CoWMo2Si8 in Immm / revPBE (remark: doubtful: it includes the strain energy of another functional's geometry) / formation energy referenced to the Cmmm phases of WMoSi₄ and CoMoSi₄: -15.01 meV per atom